DFT results

orthorhombic Ga7InSb8 (Pmm2), neutral V_Sb defect (site 4 of 6), supercell size: 32 atoms
functional: HSE06
theoretical energy gap between occupied and unoccupied states: 0.000 eV